First-principles data

According to HSE06 on r²SCAN+rVV10 geometries, antipolar orthorhombic (Pbca) HfO2 with B on 12.5% of the cation sites and compensating vacancies on 3.12% of the O sites (stress-free, one quasi-random Hf28B4O62 cell) (remark: not checked against measurements) has a relative energy (polar Pca2_1 phase = 0) of -9.0 meV per formula unit.

At the harmonic transition-state theory on RPBE//rev-vdW-DF2 level, the reaction MoF2* + H* → MoF* + HF* on Si-terminated Mo3Si(110) (remark: the saddle is only one stage's, and another may be higher; DFT didn't follow the whole path) shows a log10 of the forward rate coefficient in s⁻¹ per surface site at 200 °C, for unit coverages of the reactants of 2.1, a log10 of the forward rate coefficient in s⁻¹ per surface site at 300 °C, for unit coverages of the reactants of 4.1, a log10 of the forward rate coefficient in s⁻¹ per surface site at 400 °C, for unit coverages of the reactants of 5.4 and a log10 of the reverse reaction rate per site in s⁻¹ at unit coverages and 300 °C of 6.5.